thermal ALD of Mo on Mo(110) from MoO2F2, then SiH(CH3)3, doses: 10 Pa for 2 s then 100 Pa for 10 s, with 5 s purges | a mean-field microkinetic model on rev-vdW-DF2 (worse than guessing on published processes) (remark: this model missed its lab check; some by-products' volatility is assumed; saturation is unsure, as dense layers rebuild the surface; no growth of Mo, with solid C favoured; that may be false, as this functional puts deposition too far uphill) | net Mo GPC at 200 °C: 0.00 atoms/nm² | net Mo GPC at 300 °C: 0.00 atoms/nm²